Computed values

crystal; symmetry; theory; remark; top zone-centre optical mode [1/cm]
Ti4La2PbO12; #38; HSE06; without LO-TO splitting; 849
monoclinic NaSbS2; -; r²SCAN; without LO-TO splitting; 317
pyrochlore Ti2Lu2O7; #227; HSE06; without LO-TO splitting; 815
TlPaO3; Pm-3m; HSE06; without LO-TO splitting; 390
Li2Ti3Pd2AuAl3; Imm2; B3LYP; without LO-TO splitting; 433
Bi14O24S; #8; HSE06; without LO-TO splitting; 1136
TlYO3; Ibca; r²SCAN; without LO-TO splitting; 576
Mg3CdTe8; R-3; HSEsol; without LO-TO splitting; 226
Sn3Ca2O8; #166; r²SCAN; without LO-TO splitting; 617
perovskite InBiO3; #33; r2SCANh; without LO-TO splitting; 612
TiSi5O12; #5; r²SCAN; without LO-TO splitting; 1202
Ca7Cr4O24P2; #1; r2SCAN+U; without LO-TO splitting; 1108
PbTi3O7; R-3m; HSE06; without LO-TO splitting; 836
ReCsO4; #198; PBE0; without LO-TO splitting; 1035
ilmenite-type NaNbO3; R-3; r2SCANh; without LO-TO splitting; 810
ZrTi3O8; Pc; HSE06; without LO-TO splitting; 866
Fe2BiSbO6; #146; r2SCAN+U; without LO-TO splitting; 686
Sc6Si10O29; C2; r²SCAN; without LO-TO splitting; 1200
TiHf2O6; #15; r²SCAN; without LO-TO splitting; 829
Zr3Nd2O9; #2; r²SCAN; without LO-TO splitting; 776
GaLuO3; #14; r2SCANh; without LO-TO splitting; 814
NbAg7S6; #7; HSE06; without LO-TO splitting; 434
pyrochlore-type WO3; -; r2SCAN+U; without LO-TO splitting; 989
Ti9SiO20; #65; r2SCANh; without LO-TO splitting; 842
MgCN2; #166; r²SCAN; without LO-TO splitting; 2140
Ti2Bi2O7; #9; r2SCANh; without LO-TO splitting; 777
IrSiTe; #14; HSEsol; without LO-TO splitting; 494
ZrHf3O8; #48; r²SCAN; without LO-TO splitting; 733
W3Y2O12; #15; r2SCAN0; without LO-TO splitting; 1043
NbZrO3N; #14; HSE06; without LO-TO splitting; 839
Ga2AuAgS4; #55; r2SCANh; without LO-TO splitting; 400
SnMg2GeN4; #31; r²SCAN; without LO-TO splitting; 729